{"formula": "10 nm film of Al9Ga11In16N36 doped with barium", "xc": "HSE06 with charge correction, with the valence edge from PBE+U shifted to HSE06", "level above the valence edge [eV]": 1.177}
{"formula": "800-nm-thick Ca-containing Ga21In15N36 with a background doping of 4 × 10¹⁷ cm⁻³", "xc": "VASP (HSE06 on PBE+U geometries)", "level above the valence edge [eV]": 0.4753, "log10 of the SRH lifetime [s]": -5.83, "open-circuit voltage [V]": 1.49}